Computed values

Q: What does r²SCAN give for PbB2S4 (I422)?
A: The VRH shear modulus G is 28.56 GPa, the Young's modulus (Voigt–Reuss–Hill average) is 72.52 GPa, the C11 is 77.64 GPa, the C12 is 35.40 GPa and the C13 is 23.81 GPa.

Q: What does r²SCAN give for MgSO (Imm2)?
A: The calculated Eg^dir is 2.076 eV.